DFT results

[PET-OMat-S (machine-learned potential)] HfZrSi3Ge in Cm, no. 8: volume = 17.0 Å³/atom
[PET-OMat-S (machine-learned potential)] PdFeTe2Se2 in P2/m, no. 10 (remark: doubtful: it relaxed to a cell whose proportions differ from the given one's by over 8%): formation energy = -0.23 eV/atom